- BaPtBi (Imma): r2SCAN+rVV10 occupation n_5p per Ba atom 6.0, occupied Ba 5p band centre relative to EF -13.35 eV, occupation n_5d per Pt atom 9.3, occupied Pt 5d band centre relative to EF -2.53 eV, occupation n_6s per Bi atom 1.8, occupied Bi 6s band centre relative to EF -10.55 eV